Simulation summary

| compound | symmetry | functional | long-wavelength refractive index | ion-clamped dielectric constant | n(589 nm) | birefringence in the long-wavelength limit | Δn at 589 nm | Abbe number (ν_d) |
|---|---|---|---|---|---|---|---|---|
| C4H8AgNO2S | P212121 | r2SCAN+rVV10 shifted to the HSE06 gap | 1.77 | 3.13 | 1.80 | 0.049 | 0.052 | 40 |